Calculated properties

crystal; space group; case; measured; theory; result
layered LiVO2; R-3m; -; density 4.4 g/cm³; r²SCANh; "calculated least direct gap 2.20 eV; density 4.22 g/cm³"
Li2LaGe; Fm-3m; -; -; r2SCAN; formation energy -0.45 eV/atom
Pt7In; Fm-3m; -; -; r2SCAN; "shear modulus 56 GPa; Young's modulus 156 GPa"
Ti3MoC2Se2; P3m1; -; -; PBE; formation energy -0.83 eV/atom
Cs2PdCl6; Fm-3m; -; -; r²SCAN+rVV10; volume 28.8 Å³/atom
AgInTe2; P-3m1; -; -; r2SCAN; magnetic moment 0.00 μB/atom
NaV2O4; C2/m; element: Na; -; r²SCAN+U; "mean binding energy of the Na 2.98 eV per atom; mean voltage for removing all the Na 2.98 V; swelling with the Na, against the emptied crystal 22.6 %; energy above rivals with all the Na removed 160 meV per atom"
Cs4CrS4; R3c; -; -; PBE; "density 3.10 g/cm³; energy above competing phases -76 meV/atom; cohesive energy 3.17 eV/atom"
ClO2F; P1; -; -; r²SCAN+rVV10; volume 16.1 Å³/atom
OsP4; P21/c; -; OsP4 (r, CdP4 type, P21/c): band gap 0.4 eV (powder, 300 to 500 K, thermal gap, twice the resistivity activation energy, resistivity vs temperature); HSE06; calculated band gap 2.01 eV
Th(PO4)F; P21/m; -; -; HSE06; calculated band gap 7.04 eV
beta-MnO2; -; -; -; HSE06; "narrowing of the HSE06 gap on aligning the spins 0.84 eV; HSE06 gap with parallel spins 0.92 eV"
Cs3Si5H; P63/mmc; -; -; r²SCAN+rVV10; calculated band gap 1.67 eV
AlU3O6(OH)6; R-3; -; -; r²SCAN+U; bulk modulus 45 GPa
NiGaO(AsO4); C2/c; -; -; HSE06; formation energy -1.54 eV/atom
Na3UO4; Cmmm; -; Na3UO4 (phase not stated): formation enthalpy -2025.1 kJ/mol (298 K); r²SCAN+U; formation energy -2.63 eV/atom